Computed values

| Crystal | Space group | Case | measured | Functional | Remark | Work function φ [eV] |
|---|---|---|---|---|---|---|
| TiNiCu2 | P21/m | (0 1 0) face, 7.5-Å-thick slab | - | MS0 | - | 4.1 |
| Ni5Si | - | (010) film, about 11 Å thick, with Cu for the outermost Ni | - | r2SCAN | - | 4.4 |
| HfRuCoAl | F-43m | (1 1 0) face, 8.6-Å-thick slab | - | HSE06 | - | 4.1 |
| CaSc4Ga5 | P4/mmm | (1 0 1) face, 9.9-Å-thick slab | - | LDA | - | 3.2 |
| NbPd2 | I4/mmm | (110) surface, 9.4 Å film | - | optB88-vdW | - | 5.0 |
| Ta5W | Cmmm | (1 0 0) face, 13.8-Å-thick slab | - | r2SCAN | - | 4.8 |
| MgSnP | R-3m | (10-11) surface, 7.6 Å film | - | r2SCAN | - | 4.2 |
| SrPdP | I41md | (1 0 0) face, 8.4-Å-thick slab | - | HSE06 | - | 3.3 |
| IrNi3B2 | - | (100) film, about 11 Å thick ({111} on the underlying cubic axes), with Rh for the outermost Ir | - | r2SCAN | - | 4.9 |
| Y2ZrSb3 | I4/mmm | (1 0 0) face, 8.5-Å-thick slab | - | LDA | - | 3.9 |
| AgAl8 | I4/mmm | (1 0 0) face, 12.8-Å-thick slab | - | PBEsol | - | 4.2 |
| CaZn2GaSi | - | (100) film, about 8 Å thick (on the ordered crystal's own axes), with Ba for the outermost Ca | - | PBEsol | - | 3.4 |
| Ru2CuAl6 | C2/m | (100) surface, 16.7 Å film | - | BLYP | - | 3.6 |
| ScZr2Au6 | C2/m | (1 0 0) face, 8.6-Å-thick slab | - | HSE06 | - | 3.7 |
| tin (Sn) | Pa-3 | (1 1 0) face, 6.4-Å-thick slab | Sn (β, tetragonal, I41/amd): work function = 4.38 eV (photoelectric) | PBEsol | doubtful: the cells may differ in a second way, such as a distortion that only some of them made, so their differences needn't come from the stated change | 4.2 |
| Pd2Zn5 | - | (100) film, about 13 Å thick, with Mg for the outermost Zn | - | GAM | - | 3.9 |